DFT results

amorphous Se0.46Sb0.34As0.2 by r2SCAN+rVV10 (remark: a learned potential made the glass) -> harmonic specific heat at 500 K 0.265 J/g·K, harmonic specific heat at 600 K 0.266 J/g·K